Computed values

Q: What does SCAN give for Cu6ZnO8 (Fm-3m)?
A: The near-Fermi-level density of states (DOS, window half-width ≈ 0.4 eV) is 0.456 states/eV per atom.